Calculations on NbMoAl6 (#123) with DFT (r2SCAN) yield a unit-cell edge length a of 3.810 Å, a c lattice constant of 8.440 Å, a crystallographic density Dx of 4.755 g/cc and a mean distance to the closest neighbouring atom of 2.694 Å.
Calculations on PNO (Cc) with rev-vdW-DF2 yield a lowest optical phonon frequency at Γ (imaginary shown as negative) of 213.3 cm⁻¹.
Calculations on CaPdPtGe2 (#119) with optB86b-vdW yield a volume of 18.8 Å³ per atom.
With BEEF-vdW, we obtain for TaNb (Fd-3m) a K0 of 183 GPa.
With MACE-MPA-0 (machine-learned potential), we obtain for HfTa2N (#129) (remark: without LO-TO splitting) an ω_max(Γ) of 507 cm⁻¹.
Calculations on HfCuAl2 (#123) with DFT (PBEsol) (remark: without LO-TO splitting) yield an ω_max(Γ) of 349 cm⁻¹.
With DFT (r2SCAN), we obtain for ε-bismuth trioxide ((100) plane strained biaxially by +3%, remaining dimensions unchanged) a lowest optical phonon frequency at Γ (imaginary shown as negative) of 21.52 cm⁻¹, an average ε∞ of 4.889 and a directionally averaged long-wavelength refractive index of 2.211. Experimentally, unstrained Bi2O3 (α, P21/c) has a refractive index of 2.43 (at 589 nm).
Calculations on W2AlRh (#25) with r2SCAN+SOC yield an E_f of -0.06 eV/atom.